DFT results

## Si(GeH<sub>3</sub>)(OH)<sub>2</sub>-GeH<sub>3</sub> + 2 HF reaction (aqueous, Si-Ge cleavage, SiGe cluster model), with 3 extra water molecules treated explicitly, 1 mol L⁻¹ preassembled etchant, via an associative pathway
ωB97M-V/C-PCM//B3LYP-D4 results
remark: this method missed its lab check
Gibbs free energy of the reactant complex relative to the separated reactants at 25 °C: 33.9 kJ/mol
Gibbs free energy change at 25 °C from the separated reactants to transition state 1 (Si-F bond-forming step): 66.8 kJ/mol
ΔG of the first intermediate (adduct) vs. separated reactants at 25 °C: 57.3 kJ/mol
G(TS2) − G(separated reactants) for the Si–Ge bond-breaking step at 25 °C: 72.0 kJ/mol
Gibbs free energy change at 25 °C from the separated reactants to the second intermediate, with the bond broken and a new group bonded to the central atom: 55.3 kJ/mol
Gibbs free energy of TS3 (2 H transfers) relative to the separated reactants at 25 °C: 60.4 kJ/mol

## aqueous cleavage of the Hf-O bond of Hf(OH)3-OTi(OH)3 (a cluster model of doped or mixed HfO2) by acid hydrolysis with H3O⁺, 3 extra explicit H2O, [etchant] = 1 M, hydrolysis pathway
PBE0-D3(BJ)/SMD//B3LYP-D4 results
remark: this method missed its lab check; includes the metal's uptake of water; the metal may hold too few waters; forms with a further bridge, which can be much lower, were left out
Gibbs free energy of the reactant complex relative to the separated reactants at 25 °C: -60.6 kJ/mol
Gibbs free energy of activation for Hf–O bond cleavage at 25 °C relative to the separated reactants: 7.9 kJ/mol
Gibbs free energy of the product complex relative to the separated reactants at 25 °C: -37.0 kJ/mol

## aqueous-phase attack of the H<sub>2</sub>PO<sub>4</sub>⁻ ion that cleaves the Si–N bond of SiF<sub>3</sub>-NHSiH<sub>3</sub> (a cluster representing silicon nitride), 3 additional explicit water molecules, 1 M etchant, associative mechanism
ωB97M-V/C-PCM//B3LYP-D4 results
remark: this method missed its lab check
Gibbs free energy of the reactant complex relative to the separated reactants at 25 °C: 18.9 kJ/mol
Gibbs free energy change at 25 °C from the separated reactants to transition state 1 (Si-O bond-forming step): 26.5 kJ/mol
ΔG of the first intermediate (adduct) vs. separated reactants at 25 °C: -26.1 kJ/mol
ΔG(TS2, 2 H transfers) vs. separated reactants at 25 °C: 22.5 kJ/mol
ΔG(separated reactants → adduct Int2) at 25 °C: -16.3 kJ/mol
TS3 free energy relative to the reactants at infinite separation (Si-O bond-forming step with H transfer, T = 25 °C): 5.2 kJ/mol

## aqueous cleavage of the Si-Cl bond of Si(OSiH3)(OH)2-Cl (a cluster model of SiO2 with leftover Cl) by acid hydrolysis with H3O⁺, 3 additional explicit water molecules, 1 M etchant, associative mechanism
LC-ωPBE-D3(BJ)/SMD//B3LYP-D4 results
remark: this method missed its lab check; probably too high, as the hydronium must stay beside the bond
Gibbs free energy of the reactant complex relative to the separated reactants at 25 °C: 33.9 kJ/mol
Gibbs free energy change at 25 °C from the separated reactants to transition state 1 (Si-O bond-forming step): 63.9 kJ/mol
Gibbs free energy of the intermediate (adduct) relative to the separated reactants at 25 °C: 63.9 kJ/mol
ΔG(separated reactants → TS2) for Si–Cl bond cleavage with transfer of hydrogen at 25 °C: 64.4 kJ/mol
Gibbs free energy of the product complex relative to the separated reactants at 25 °C: 36.3 kJ/mol